DFT results

- a free-standing (011) film of 8 cation layers cut from polar orthorhombic (Pca21) Hf0.5Zr0.5O2, polar axis c, Hf and Zr in alternate planes, 1×2 cell, with 3 × (OH⁻ added on the positive face and H⁺ added on the negative face) per 75 Å² cell: r2SCAN+rVV10 (remark: not checked against measurements; it may have no barrier to the lower form; sensitive to the arrangement of H; only metastable; the k-mesh can miss a band edge) electron affinity (from the bulk band edge, polarization's positive face) 1.96 eV, electron affinity (from the bulk band edge, polarization's negative face) 2.14 eV
- Pca2_1 ZrO2 (001) slab in vacuum (6 cation layers), polar axis along c, uptake of 1 H2O per face per 27 Å² cell, face polarity as cut: one-shot HSE06 on r2SCAN+rVV10 orbitals and geometries (remark: not checked against measurements; the film left that phase as it relaxed, and what it became depends on the search; sensitive to the arrangement of H; the k-mesh can miss a band edge) electron affinity (polarization's positive face) 1.90 eV